First-principles data

Formula  Symmetry  Case  Method  Remark  Result
Ag2SnTe2Se  Cmc21  interstitial Zn  r2SCAN+rVV10, against HSE06's band edges  -  donor level below the CBM 0.13 eV; ionization energy of the deepest defect level, measured from the nearer band edge 0.17 eV
CdGaSbTe  R3m, #160  Ag$_{\mathrm{i}}$  a hydrogen-like model (on r2SCAN+rVV10's band mass)  a hydrogen-like estimate  donor level below the CBM 0.00 eV; ionization energy of the deepest defect level, measured from the nearer band edge 0.00 eV
GeSi3O8  P3221  interstitial F  r2SCAN, against HSE06's band edges  -  donor level below the CBM 5.56 eV; ionization energy of the deepest defect level, measured from the nearer band edge 2.00 eV; acceptor ionization energy ΔE$_{A}$ from the valence band edge 2.00 eV
orthorhombic bismuth tantalate  -  S$_{\mathrm{i}}$  r2SCAN, against HSE06's band edges  -  donor level below the CBM 2.04 eV; acceptor ionization energy ΔE$_{A}$ from the valence band edge 2.59 eV; ionization energy of the deepest defect level, measured from the nearer band edge 2.04 eV
InTa$_{7}$O$_{19}$  P$\bar{6}$c2, #188  Na$_{\mathrm{i}}$  r2SCAN, against HSE06's band edges  -  donor level below the CBM 0.52 eV; ionization energy of the deepest defect level, measured from the nearer band edge 0.52 eV
SnSe$_{5}$  C2/m, #12  Br$_{\mathrm{i}}$  a hydrogen-like model (on r2SCAN+rVV10's band mass)  a hydrogen-like estimate  donor level below the CBM 0.00 eV; ionization energy of the deepest defect level, measured from the nearer band edge 0.03 eV
Mg2ZnO3  Cmc21  O vacancy  r2SCAN, against HSE06's band edges  -  donor level below the CBM 2.02 eV; ionization energy of the deepest defect level, measured from the nearer band edge 2.12 eV
HgGaSbTe  R3m, #160  Pd$_{\mathrm{i}}$  r2SCAN+rVV10, against HSE06's band edges  -  donor level below the CBM 0.16 eV; ionization energy of the deepest defect level, measured from the nearer band edge 0.06 eV